Compound; Symmetry; System; Method; Remark; Result
TiTaAl4; #38; Zr-on-Ti substitution, Zr doping level: 25%; DFT-r2SCAN; -; "a 4.002 Å; cell parameter along the b axis 3.926 Å; unit cell dimension c 12.27 Å; doped-site bond distance d_avg, averaged over the 12 nearest neighbours 2.875 Å; volume change per atom 1.806 %"
NiAs-type RhBi; -; (10-10) facet, 7.2 Å thick film; DFT-PBE; -; "⟨d_NN⟩ 2.719 Å; slab thickness between the outermost nuclei 5.731 Å; shortest nearest-neighbor distance 2.694 Å"
W2Mo2S7Se; Pm; -; DFT (LDA); -; harmonic mean of the directional hole effective masses 0.702 m0
WTi2VO8; #21; -; SevenNet-l3i5 (machine-learned potential); -; average volume per atom 12.3 Å3/atom
W5Ge4Si6; P1; neutral Ge vacancy (site 1 of 4), 30-atom cell, from the pure elements; DFT-PBEsol; -; formation energy E_f 1.63 eV
RuNiAl2; #123; -; MACE-MPA-0 (machine-learned potential); -; average volume per atom 12.9 Å3/atom
Ba3In2O6; I4/mmm; (101) surface, 4.1 Å film; DFT-PBEsol; -; calculated E_g (direct) 1.242 eV
ordered Sc0.5Al0.5N; #115; neutral Al monovacancy, 32-atom host supercell; DFT-r2SCAN; -; "net μ_spin per cell 3 μ_B; maximum site-projected spin moment 0.433 μ_B"
Cs2TiBrI2Cl3; #8; -; revTPSS; doubtful: it includes the strain energy of another functional's geometry; E_form -1.61 eV/atom
Hf2Pt2S7Se; #1; -; r²SCAN+D3(BJ); -; "a 3.593 Å; cell parameter along the b axis 5.941 Å; unit cell dimension c 12.08 Å"
Na4H3F; #123; (110) facet, 7.1 Å thick film; DFT-PBEsol; -; calculated band-gap energy 3.46 eV
alpha-germanium telluride; -; (11-20) facet, 16.9 Å thick film; DFT-PBE; -; IP 4.77 eV